* famatinite-type Cu3AsSe4, tungsten substituting for copper (W_{Cu}) (site 2 of 2), 1 out of 12: r²SCAN lattice constant a 5.580 Å, lattice constant c 11.37 Å, mean distance from the doped site to its 4 nearest neighbours 2.353 Å, change in volume per atom 3.389 %
* TaW3S4Se4 (Pmm2, no. 25), neutral selenium-on-sulfur antisite (Se_{S}) (next to 1 Ta and 2 W), relative to the pure elements, supercell of 24 atoms: MS0 (remark: doubtful: it includes the strain energy of another functional's geometry) defect formation energy 0.4 eV
* Ti2TaMoPt4Al8 (Fmm2, no. 42): EAM (force field) highest zone-centre vibration of the computed cell 316.4 cm⁻¹, energy of mixing from TiMoPt2Al4 and TiTaPt2Al4 in the Pmm2 structure -2.043 meV/atom
* Pb4S2SeTe (R-3m), (10-10) surface, 6.2 Å film: HSE12 ionization energy 4.9 eV
* Fe4Pt3Ni (P4/mmm), (110) surface, 3.8 Å film: PBEsol+SOC density of states within about 0.2 eV of the Fermi level 1.064 states/eV per atom, largest spin moment on one atom 3.013 μB, largest orbital moment on one atom, in size 0.079 μB
* Nb8V2Mo (C2/m, no. 12), (1 0 0) slab, thickness t = 7.5 Å: HSE calculated band gap 0.0 eV
* NbRuCoNi (Pmmm, no. 47), neutral cobalt vacancy (V_{Co}), periodic cell with 32 atoms: GGA-PBEsol mean outward shift of the defect site's first shell of neighbours -0.015 Å, largest shift of a host atom 0.071 Å
* HfZr3Pd4Ge4 (Pm): r²SCAN elastic Debye temperature 380.0 K
* V3CrRh20 (Fmm2, no. 42): SevenNet-0 (machine-learned potential) energy of formation -0.2 eV/atom
* AgCu2Ga2 (P4/mbm, no. 127), zinc substituting for copper (Zn_{Cu}), 1 out of 12: GGA-PBEsol density of states within about 0.4 eV of the Fermi level 0.224 states/eV per atom
* Fe5Co (P-3m1, no. 164), (11-20) slab, thickness t = 5.9 Å: HSE12s work function 4.7 eV
* PdFeTe2 (P-3m1): GGA-PBEsol net moment 0.1 μB/atom
* TaIr5Al4 (P4/mmm, no. 123), niobium substituting for tantalum (Nb_{Ta}), 1 out of 4: optB86b-vdW (remark: doubtful: it includes the strain energy of another functional's geometry) substitution energy 0.1 eV
* CaLaAuGe (F-43m, no. 216), neutral native germanium interstitial (Ge_{i}), periodic cell with 32 atoms: HSE density of states within about 0.4 eV of the Fermi level 0.282 states/eV per atom
* CsCu3O2 (P-3m1): RS-DDH calculated widest gap near the Fermi level 3.408 eV, calculated gap between filled and empty levels 3.408 eV
* BeTl2SiTe4 (I-42m, no. 121): PET-OMat-S (machine-learned potential) lowest optical phonon at the zone centre (negative if imaginary) 11.28 cm⁻¹